DFT results

SiHCl3 adsorbed on Co/Si-terminated CoSi(100) precovered with 0.6 iPr-dad per nm², 1.56 nm² cell, iPr-dad: 1,4-diisopropyl-1,4-diazabutadiene; RPBE//rev-vdW-DF2 (remark: the same calculation in rev-vdW-DF2 missed its lab check on clean surfaces); adsorbate binding energy (negative = attractive): -0.58 eV
adsorbed SiH3Cl on iPr-amd-precovered (1.3 nm⁻²) Ni/Si-terminated NiSi(111), 1.54 nm² cell, iPr-amd: N,N'-diisopropylacetamidinate; r²SCAN+rVV10//rev-vdW-DF2 (remark: the same calculation in rev-vdW-DF2 missed its lab check on clean surfaces; an adsorbed state may be short-lived); adsorbate binding energy (negative = attractive): -0.48 eV
Si2Cl6 on Si-terminated tetragonal MoSi2(112) in the presence of preadsorbed chlorine (6.5 × 10¹⁴ atoms/cm²), slab cell with a surface area of 1.24 nm²; optB88-vdW//rev-vdW-DF2 (remark: the same calculation in rev-vdW-DF2 missed its lab check on clean surfaces; the surface itself rearranges; may include a further rebuilding of the surface); adsorbate binding energy (negative = attractive): -0.72 eV; adsorption energy penalty vs. the clean surface (positive = weaker binding): 0.01 eV
atomic I adsorbed on Ru(0001) precovered with 0.6 cymene per nm², 1.59 nm² cell, cymene: p-cymene; RPBE//rev-vdW-DF2 (remark: the same calculation in rev-vdW-DF2 missed its lab check on clean surfaces); adsorbate binding energy (negative = attractive): -2.87 eV
CpZr(NMe2)3 adsorbed on clean Ta(110), molecular adsorption, coverage 0.81 nm⁻²; rev-vdW-DF2 (remark: the same calculation in r2SCAN+rVV10 missed its lab check; partly dissociated, with a bond stretched by over 18%; at best metastable, as a reacted form is lower in r2SCAN+rVV10); electronic adsorption energy ΔE_ads, exothermic negative: -3.88 eV
clean InP(110) with adsorbed ClF3, molecular adsorption, coverage 0.68 nm⁻²; RPBE-D3//r²SCAN+rVV10 (remark: the same calculation in r2SCAN+rVV10 missed its lab check; at best metastable, as a reacted form is lower in r2SCAN+rVV10); electronic adsorption energy ΔE_ads, exothermic negative: -1.16 eV
SiH3CH3/CoSi2(111) (Si-terminated, Si precoverage 16.1 nm⁻²), slab cell with a surface area of 1.12 nm²; RPBE//rev-vdW-DF2 (remark: the same calculation in rev-vdW-DF2 missed its lab check on clean surfaces); adsorbate binding energy (negative = attractive): 0.15 eV; adsorption energy penalty vs. the clean surface (positive = weaker binding): 0.01 eV
O3 adsorbed on α-cristobalite SiO2(101) with 4.9 NH2 per nm², coverage 0.61 per nm², intact; HSE06-D3//r²SCAN+rVV10 (remark: not checked against measurements; the surface is metastable, as it has a lower form; at best metastable, as a reacted form is lower in r2SCAN+rVV10); electronic adsorption energy ΔE_ads, exothermic negative: -0.17 eV